{"compound": "a single Ru adatom on Ir(110)", "method": "transition-state theory on PBEsol", "remark": "the same calculation in r2SCAN+rVV10 missed its lab check on barriers; functionals disagree on its spin", "surface-diffusion hop rate per path, lowest-barrier direction, 25 °C [s⁻¹]": 0.036, "surface-diffusion hop rate per path, lowest-barrier direction, 100 °C [s⁻¹]": 18, "surface-diffusion hop rate per path, lowest-barrier direction, 250 °C [s⁻¹]": 23000, "surface-diffusion hop rate per path, lowest-barrier direction, 400 °C [s⁻¹]": 1.2e+06}
{"compound": "a single Au adatom on Pt(111)", "method": "transition-state theory on RPBE with r²SCAN+rVV10's prefactor", "remark": "the same calculation in r2SCAN+rVV10 missed its lab check on barriers", "surface-diffusion hop rate per path, lowest-barrier direction, 25 °C [s⁻¹]": 1.9e+09, "surface-diffusion hop rate per path, lowest-barrier direction, 100 °C [s⁻¹]": 7.3e+09, "surface-diffusion hop rate per path, lowest-barrier direction, 250 °C [s⁻¹]": 3.4e+10}
{"compound": "lone H ad-atom on Cu(100)", "method": "transition-state theory on RPBE with r²SCAN+rVV10's prefactor", "remark": "the same calculation in r2SCAN+rVV10 missed its lab check on barriers; only a scale, as the barrier is under 3 kT", "surface-diffusion hop rate per path, lowest-barrier direction, 100 °C [s⁻¹]": 1.6e+11, "surface-diffusion hop rate per path, lowest-barrier direction, 250 °C [s⁻¹]": 4.8e+11, "surface-diffusion hop rate per path, lowest-barrier direction, 400 °C [s⁻¹]": 8.7e+11}
{"compound": "isolated Ru adatom on one Ag layer pseudomorphic with W(110)", "method": "transition-state theory on PBEsol with r²SCAN+rVV10's prefactor", "remark": "not checked against measurements; the clean slab's structure differs between functionals; the added element's arrangement is assumed", "surface-diffusion hop rate per path, lowest-barrier direction, 25 °C [s⁻¹]": 880000, "surface-diffusion hop rate per path, lowest-barrier direction, 100 °C [s⁻¹]": 1.7e+07, "surface-diffusion hop rate per path, lowest-barrier direction, 250 °C [s⁻¹]": 5e+08, "surface-diffusion hop rate per path, lowest-barrier direction, 400 °C [s⁻¹]": 3.2e+09}
{"compound": "isolated Ru adatom on Ru(0001) with in-surface Sb at a concentration of 1/4 ML", "method": "transition-state theory on PBEsol", "remark": "not checked against measurements; functionals disagree on its spin; the added element's arrangement is assumed", "surface-diffusion hop rate per path, lowest-barrier direction, 25 °C [s⁻¹]": 10, "surface-diffusion hop rate per path, lowest-barrier direction, 100 °C [s⁻¹]": 1900, "surface-diffusion hop rate per path, lowest-barrier direction, 250 °C [s⁻¹]": 790000, "surface-diffusion hop rate per path, lowest-barrier direction, 400 °C [s⁻¹]": 2.2e+07}
{"compound": "single Rh adatom on a pseudomorphic two-layer Ru film on Rh(111)", "method": "transition-state theory on PBEsol", "remark": "not checked against measurements; the added element's arrangement is assumed", "surface-diffusion hop rate per path, lowest-barrier direction, 25 °C [s⁻¹]": 96000, "surface-diffusion hop rate per path, lowest-barrier direction, 100 °C [s⁻¹]": 3.1e+06, "surface-diffusion hop rate per path, lowest-barrier direction, 250 °C [s⁻¹]": 1.7e+08, "surface-diffusion hop rate per path, lowest-barrier direction, 400 °C [s⁻¹]": 1.5e+09}
{"compound": "lone Mo ad-atom on Re(0001)", "method": "transition-state theory on r²SCAN+rVV10", "remark": "this method missed its lab check on barriers", "surface-diffusion hop rate per path, lowest-barrier direction, 25 °C [s⁻¹]": 1.6e+07, "surface-diffusion hop rate per path, lowest-barrier direction, 100 °C [s⁻¹]": 1.7e+08, "surface-diffusion hop rate per path, lowest-barrier direction, 250 °C [s⁻¹]": 2.7e+09, "surface-diffusion hop rate per path, lowest-barrier direction, 400 °C [s⁻¹]": 1.2e+10}
{"compound": "isolated Fe adatom on the clean, Ti-terminated TiN(111) surface", "method": "transition-state theory on rev-vdW-DF2", "remark": "the same calculation in r2SCAN+rVV10 missed its lab check on barriers; the program warned about an electronic state; functionals disagree on its spin; only a scale, as the barrier is under 3 kT", "surface-diffusion hop rate per path, lowest-barrier direction, 400 °C [s⁻¹]": 1.6e+11}
{"compound": "single Cu adatom on monolayer MoS2 under 3% of biaxial tension", "method": "transition-state theory on r²SCAN+rVV10", "remark": "this method missed its lab check on barriers; may depend on the cell and k-mesh", "surface-diffusion hop rate per path, lowest-barrier direction, 25 °C [s⁻¹]": 110000, "surface-diffusion hop rate per path, lowest-barrier direction, 100 °C [s⁻¹]": 3.7e+06, "surface-diffusion hop rate per path, lowest-barrier direction, 250 °C [s⁻¹]": 1.9e+08, "surface-diffusion hop rate per path, lowest-barrier direction, 400 °C [s⁻¹]": 1.7e+09}
{"compound": "single Si adatom on Si(111), with one H on each top Si atom", "method": "transition-state theory on rev-vdW-DF2", "remark": "the same calculation in r2SCAN+rVV10 missed its lab check on barriers; it has partly or wholly broken a bond of the surface; the prefactor is assumed, and may be tenfold off", "surface-diffusion hop rate per path, lowest-barrier direction, 25 °C [s⁻¹]": 6.5e-08, "surface-diffusion hop rate per path, lowest-barrier direction, 100 °C [s⁻¹]": 0.00084, "surface-diffusion hop rate per path, lowest-barrier direction, 250 °C [s⁻¹]": 45, "surface-diffusion hop rate per path, lowest-barrier direction, 400 °C [s⁻¹]": 20000}
{"compound": "a single Pt adatom on Co(0001)", "method": "transition-state theory on r²SCAN+rVV10 with RPBE's prefactor", "remark": "this method missed its lab check on barriers; only a scale, as the barrier is under 3 kT", "surface-diffusion hop rate per path, lowest-barrier direction, 100 °C [s⁻¹]": 9.7e+10, "surface-diffusion hop rate per path, lowest-barrier direction, 250 °C [s⁻¹]": 2.2e+11, "surface-diffusion hop rate per path, lowest-barrier direction, 400 °C [s⁻¹]": 3.4e+11}
{"compound": "lone Pd ad-atom on Ta(110)", "method": "transition-state theory on r²SCAN+rVV10", "remark": "this method missed its lab check on barriers", "surface-diffusion hop rate per path, lowest-barrier direction, 25 °C [s⁻¹]": 2300, "surface-diffusion hop rate per path, lowest-barrier direction, 100 °C [s⁻¹]": 130000, "surface-diffusion hop rate per path, lowest-barrier direction, 250 °C [s⁻¹]": 1.4e+07, "surface-diffusion hop rate per path, lowest-barrier direction, 400 °C [s⁻¹]": 1.8e+08}
{"compound": "a single Mo adatom on Mo(110) with Pb in a quarter of its top layer", "method": "transition-state theory on RPBE with r²SCAN+rVV10's prefactor", "remark": "not checked against measurements; the adatom is metastable, as it's lower once it enters or rearranges the surface; the added element's arrangement is assumed", "surface-diffusion hop rate per path, lowest-barrier direction, 25 °C [s⁻¹]": 1.2e-11, "surface-diffusion hop rate per path, lowest-barrier direction, 100 °C [s⁻¹]": 7e-07, "surface-diffusion hop rate per path, lowest-barrier direction, 250 °C [s⁻¹]": 0.18, "surface-diffusion hop rate per path, lowest-barrier direction, 400 °C [s⁻¹]": 190}
{"compound": "single Ni adatom on θ-TaN(0001), with a full layer of NH in the places of the next N", "method": "transition-state theory on RPBE with rev-vdW-DF2's prefactor", "remark": "the same calculation in r2SCAN+rVV10 missed its lab check on barriers; an idealized termination", "surface-diffusion hop rate per path, lowest-barrier direction, 25 °C [s⁻¹]": 1400, "surface-diffusion hop rate per path, lowest-barrier direction, 100 °C [s⁻¹]": 130000, "surface-diffusion hop rate per path, lowest-barrier direction, 250 °C [s⁻¹]": 2.4e+07, "surface-diffusion hop rate per path, lowest-barrier direction, 400 °C [s⁻¹]": 4.2e+08}
{"compound": "a single Ir adatom on Ti(0001)", "method": "transition-state theory on PBEsol", "remark": "the same calculation in r2SCAN+rVV10 missed its lab check on barriers; the program warned about an electronic state", "surface-diffusion hop rate per path, lowest-barrier direction, 25 °C [s⁻¹]": 5.6e+06, "surface-diffusion hop rate per path, lowest-barrier direction, 100 °C [s⁻¹]": 7.3e+07, "surface-diffusion hop rate per path, lowest-barrier direction, 250 °C [s⁻¹]": 1.4e+09, "surface-diffusion hop rate per path, lowest-barrier direction, 400 °C [s⁻¹]": 7.1e+09}
{"compound": "atomic W on single-layer graphene (isolated adatom)", "method": "transition-state theory on rev-vdW-DF2 with r²SCAN+rVV10's prefactor", "remark": "the same calculation in r2SCAN+rVV10 missed its lab check on barriers; functionals disagree on its spin; only a scale, as the barrier is under 3 kT", "surface-diffusion hop rate per path, lowest-barrier direction, 25 °C [s⁻¹]": 2.4e+11, "surface-diffusion hop rate per path, lowest-barrier direction, 100 °C [s⁻¹]": 3e+11, "surface-diffusion hop rate per path, lowest-barrier direction, 250 °C [s⁻¹]": 3.8e+11, "surface-diffusion hop rate per path, lowest-barrier direction, 400 °C [s⁻¹]": 4.3e+11}
{"compound": "a single B adatom on Ag(111)", "method": "transition-state theory on r²SCAN+rVV10", "remark": "this method missed its lab check on barriers; only a scale, as the barrier is under 3 kT", "surface-diffusion hop rate per path, lowest-barrier direction, 25 °C [s⁻¹]": 1.2e+12, "surface-diffusion hop rate per path, lowest-barrier direction, 100 °C [s⁻¹]": 1.7e+12, "surface-diffusion hop rate per path, lowest-barrier direction, 250 °C [s⁻¹]": 2.7e+12, "surface-diffusion hop rate per path, lowest-barrier direction, 400 °C [s⁻¹]": 3.5e+12}
{"compound": "single As atom adsorbed on clean InAs(110)", "method": "transition-state theory on PBEsol with r²SCAN+rVV10's prefactor", "remark": "the same calculation in r2SCAN+rVV10 missed its lab check on barriers; probably depends on the cell's size", "surface-diffusion hop rate per path, lowest-barrier direction, 25 °C [s⁻¹]": 2e+07, "surface-diffusion hop rate per path, lowest-barrier direction, 100 °C [s⁻¹]": 2.2e+08, "surface-diffusion hop rate per path, lowest-barrier direction, 250 °C [s⁻¹]": 3.6e+09, "surface-diffusion hop rate per path, lowest-barrier direction, 400 °C [s⁻¹]": 1.7e+10}
{"compound": "single Ni adatom on Ni(111) with the in-plane lattice expanded by 1.5% in both directions", "method": "transition-state theory on r²SCAN+rVV10 with RPBE's prefactor", "remark": "not checked against measurements", "surface-diffusion hop rate per path, lowest-barrier direction, 25 °C [s⁻¹]": 6.1e+10}
{"compound": "lone Ti ad-atom on Al(111)", "method": "transition-state theory on PBEsol with r²SCAN+rVV10's prefactor", "remark": "the same calculation in r2SCAN+rVV10 missed its lab check on barriers", "surface-diffusion hop rate per path, lowest-barrier direction, 25 °C [s⁻¹]": 1.3e+10, "surface-diffusion hop rate per path, lowest-barrier direction, 100 °C [s⁻¹]": 3.9e+10, "surface-diffusion hop rate per path, lowest-barrier direction, 250 °C [s⁻¹]": 1.4e+11}
{"compound": "a single Au adatom on Au(111) under 1.5% of biaxial tension", "method": "transition-state theory on r²SCAN+rVV10", "remark": "not checked against measurements; only a scale, as the barrier is under 3 kT", "surface-diffusion hop rate per path, lowest-barrier direction, 400 °C [s⁻¹]": 1.2e+11}